Simulation summary

## NaLaZr2O6 [I-42m]
DFT (PBE) results
cell volume per atom: 14 A^3/atom

## delta-SnAu, B_i (q = 0) center, supercell size: 32 atoms
DFT (PBE) results
largest host-atom relaxation distance: 1.036 angstrom

## ZnMg4O5(100) [C2/m], 4.3 Å thin film
DFT (PBEsol) results
E_surf: 3.1 J/m²

## Y3LaSe4 [Pm-3m]
r2SCAN meta-GGA results
cell length a: 5.857 angstrom

## Na2Te [Fm-3m]
DFT-LDA results
heat of formation: -0.9 eV/atom
measured: formation enthalpy = -84 kcal/mol (298 K)

## Hg2ZnSeTe2 [Imm2], (100) surface, 4.4 Å film
HSEsol results
theoretical electronic band gap: 2.0 eV

## TiZrS6 [Pm], sheet, 1-layer slab
DFT-LDA results
remark: doubtful
CBM depth below vacuum: 5.5 eV

## NiRuSi4 [P4/mmm]
DFT-LDA results
D(E) averaged from about 0.4 eV below to about 0.4 eV above EF: 0.352 states/eV per atom

## ScInN2 [C2/m]
DFT (PBEsol) results
heat of formation: -0.9 eV/atom

## TiZrH2 [Pmmm], Zr_Ti (q = 0) center, supercell size: 32 atoms
r2SCAN+D3(BJ) results
D(E) averaged from about 0.4 eV below to about 0.4 eV above EF: 0.525 states/eV per atom

## VCa2N3(001) [C2/c], 5.7 Å thin film
DFT (PBE) results
remark: doubtful: it includes the strain energy of another functional's geometry
E_surf: 1.1 J/m²

## fluorite-type BaCl2
DFT (PBE) results
cell length a: 7.393 angstrom
measured: a = 7.34 Å (fluorite)

## CrB-type VB(001) [Cmcm], 8.9 Å thin film
DFT (PBE) results
D(E) averaged from about 0.2 eV below to about 0.2 eV above EF: 0.467 states/eV per atom

## AuKO2 [P21/c]
DFT (PBE) results
hole effective mass (harmonic mean over directions): 1.492 m₀
G_VRH: 26.35 GPa
Young's modulus (Voigt–Reuss–Hill average): 69.22 GPa
maximum phonon frequency at Γ (simulation cell): 545.4 cm⁻¹
VRH Poisson's ratio: 0.314
vL (polycrystal): 3.788 km s⁻¹

## Mo3WS8 [P-6m2], Se_S center (site 1 of 4), 1 out of 24
r2SCAN+rVV10 results
theoretical maximum gap around the Fermi energy: 0.902 eV
theoretical ε(lowest unoccupied) − ε(highest occupied): 0.902 eV

## NiAg3Cu4 [Cm]
PW91 results
remark: doubtful
largest local spin magnetic moment μ_spin: 0.002 Bohr magnetons

## wurtzite CdSe [P63mc], (10-10) surface, 11.2 Å film
optB88-vdW results
theoretical electronic band gap: 1.1 eV
measured: bulk CdSe (α, P63mc): band gap = 1.74 eV (298 K)

## sulvanite Cu3NbS4 [P-43m], Cl substituting for S, 12.5% Cl
HSE06+D3(BJ) results
remark: doubtful
total spin moment per cell: 1 Bohr magnetons
largest local spin magnetic moment μ_spin: 0.453 Bohr magnetons

## ScSbSe2Te [R3m]
optB88-vdW results
theoretical electronic band gap: 1.1 eV

## Nb2HfCN2(10-10) [P-3m1], 8.2 Å thin film
DFT (PBEsol) results
average nearest-neighbour interatomic distance: 2.084 angstrom
separation of the film's two opposite outermost atomic planes: 6.804 angstrom
shortest interatomic contact: 2.009 angstrom

## V2N(110) [I41/amd], 7.0 Å thin film
DFT (PBE) results
remark: doubtful: it includes the strain energy of another functional's geometry
E_surf: 2.8 J/m²

## NiAs-type ZrTe [P63/mmc], (10-10) surface, 12.8 Å film
DFT (PBEsol) results
D(E) averaged from about 0.2 eV below to about 0.2 eV above EF: 0.666 states/eV per atom

## CdHgTe2 [P3m1], (11-20) surface, 6.9 Å film
PBEsol+D3(BJ) results
CBM depth below vacuum: 3.6 eV

## CuPt-ordered InGaSb2 [R3m], Sn substituting for Sb (next to 3 Ga and 1 In), 1 in 14
DFT (PBE) results
remark: doubtful
D(E) averaged from about 0.4 eV below to about 0.4 eV above EF: 0.153 states/eV per atom